At the HSE06 on r2SCAN geometries level, a Zn atom (bonded to 4 O; 2.88 Å from the defect) at an O vacancy (charge +2; the missing O was bonded to 2 In and 2 Zn; nearest metals In at 2.2 Å, Zn at 2.5 Å, Zn at 2.5 Å, Zn at 2.9 Å and Zn at 3.2 Å) in amorphous indium gallium zinc oxide with an atomic ratio of In:Ga:Zn = 5:1:6 (remark: such values missed their lab check; a learned potential made the glass; includes a lasting rearrangement of the glass) shows a ⁶⁷Zn quadrupole coupling C_Q (eQV_zz/h) of -14.2 MHz.

According to r2SCAN meta-GGA, a gadolinium atom occupying a gallium lattice site (GdGa) in ordered Ga₀.₁₂₅Al₀.₈₇₅N (Cm, #8) (chemically ordered alloy) has a number of unpaired spins in the +1 charge state (4f electrons not counted) of 1 and a number of unpaired spins in the 0 charge state (4f electrons not counted) of 0.0.

According to HSE06 on r2SCAN geometries, an O atom (bonded to 4 In at 2.11 to 2.64 Å) in amorphous-phase In₂O₃ (non-defective cell, melt-quench realization 5) (remark: such values missed their lab check; a learned potential made the glass) has a nuclear quadrupole coupling constant C_Q of ¹⁷O of 2.17 MHz.

At the HSE06 hybrid DFT level, interstitial Li in ZnTe (F-43m) shows a dNN(Li–Zn) at q = +1 of 2.75 Å.